Computed values

[SevenNet-0 (machine-learned potential)] orthorhombic In2BiSe2S2 in #74 (remark: doubtful: the cell and its end members may not have kept one structure): mixing energy relative to In2BiS4 and In2BiSe4 in the Imma structure = 7.680 meV/atom